First-principles data

compound & symmetry & case & functional & remark & result \\
\hline
EuAuAs (europium gold arsenide) & P63/mmc, No. 194 & (11-20)-oriented surface, 8.8 Å thick film & DFT (PBEsol) & - & spin polarization near EF 92.54 %; max. atomic spin moment ms 6.816 μB \\
CaLa2CrO6 (calcium lanthanum chromium oxide) & R-3, No. 148 & Cl_O, substituted fraction x = 1/18 & rMS-RPBEl & - & spin polarization near EF 100 %; total spin moment ms of the cell 7.001 μB; max. atomic spin moment ms 2.442 μB \\
TaSnPtS6 (tantalum tin platinum sulfide) & P1, No. 1 & vanadium-on-tantalum substitution, substituted fraction x = 1/4 & r2SCAN meta-GGA & - & spin polarization near EF -1.91 %; total spin moment ms of the cell 2.079 μB; max. atomic spin moment ms 2.092 μB \\
Ti2Co3Ni intermetallic & R-3m, No. 166 & Mn_Ti, substituted fraction x = 1/8 & HSEsol & - & spin polarization near EF -23.59 %; total spin moment ms of the cell 15.51 μB; max. atomic spin moment ms 4.086 μB \\
Cr2Al3 intermetallic & P4132, No. 213 & (001)-oriented surface, 11.3 Å thick film & DFT (PBEsol) & doubtful: the cells may be in different spin or electronic states, so their differences needn't come from the stated change & spin polarization near EF -1.45 % \\
L12 Pt3Mn & Pm-3m, No. 221 & Nb_Mn, substituted fraction x = 1/8 & r2SCAN meta-GGA & - & spin polarization near EF 15.66 %; total spin moment ms of the cell 31.92 μB; max. atomic spin moment ms 4.189 μB \\
NiAl2O4 & Fd-3m & Co substituting for Ni, 12.5% Co & r2SCAN meta-GGA & - & spin polarization near EF -100 %; total spin moment ms of the cell 17 μB; max. atomic spin moment ms 2.543 μB \\
GdTe3 (gadolinium telluride) & - & Br_Te (6-fold site) in a sheet, substituted fraction x = 1/24 & HISS & doubtful & spin polarization near EF 3.75 % \\